SCAN predicts that a neutral Te vacancy (site 2 of 2) in Ge3STe2 in Cm (24-atom cell, from the pure elements) (remark: doubtful: it includes the strain energy of another functional's geometry) has a formation energy of 2.11 eV.